Q: What does r²SCAN give for Ni3Mo8N12 [C2/m] (remark: the magnetic order is undecided)?
A: The total magnetic moment per atom is 0.08 μ_B/atom.

Task: estimate the r²SCAN result for TaV2In [Cmmm].
Answer: crystallographic density Dx 9.75 g/cm³, formation energy with respect to competing phases 11 meV per atom and cohesive energy Ec 5.03 eV/atom

Task: estimate the r²SCAN result for Ni3Pd6Sb [C2/m].
Answer: V/N 14.2 Å3/atom

Q: What does r2SCAN+rVV10 give for AcAgCdSb2 [P3m1]?
A: The total magnetic moment per atom is 0.00 μ_B/atom.

Task: estimate the r²SCAN result for the Co2ZrGe(210) surface [Fm-3m].
Answer: surface energy γ 2.20 J/m2

Task: estimate the r2SCAN+DMFT at 600 K with a fixed double counting, paramagnetic result for La3Fe4Sn13 [Pm-3n] (double counting: fixed, bands: r2scan, kelvin: 600).
Answer: paramagnetic DMFT band gap 0.0 eV, DMFT mass enhancement 1.48, γ_DMFT per f.u. 52.3 mJ/(mol K²), largest long-time local moment (z component, paramagnetic DMFT) 0.65 μB and largest instantaneous local magnetic moment along one axis from DMFT 1.86 μB

Task: estimate the r2SCAN+rVV10 result for PtIrBr7 [P-1].
Answer: formation energy from the elements -0.30 eV/atom

Task: estimate the r²SCAN result for Sc3Fe2CoGe3 [Pnma].
Answer: formation energy from the elements -0.60 eV/atom

Q: What does r²SCAN give for Ca3ScAlSb4 [P41]?
A: The total magnetic moment per atom is 0.00 μ_B/atom.

Task: estimate the r2SCAN+U result for gallium iron oxide (FeGaO3) [C2/m].
Answer: crystallographic density Dx 5.33 g/cm³ and formation energy with respect to competing phases 30 meV per atom
Experimentally, FeGaO3 (phase not stated) has a density of 5.53 g/cm³ (Ga(2-x)Fe(x)O3 with x about 1, orthorhombic).

Q: What does r²SCAN give for Cu2Mn3Te4 [Pbcn]?
A: The total magnetic moment per atom is 0.00 μ_B/atom.

Q: What does r2SCAN+U give for vanadium trioxide (V2O3) [Ibca]?
A: The formation energy from the elements is -2.52 eV/atom.
Experiment gives V2O3 (R-3c) a formation enthalpy of -290 kcal/mol (298 K).